Calculated properties

crystal & symmetry & system & theory & maximum dynamically screened moment of a d shell in the paramagnetic state [μ_B] & maximum equal-time d-shell moment [μ_B] & quasiparticle mass enhancement \\
\hline
Co$_{2}$PtNi$_{3}$ (0001) & R$\bar{3}$m & 12.4 Å thick & PBEsol+DMFT & 1.445 & 1.826 & 3.042 \\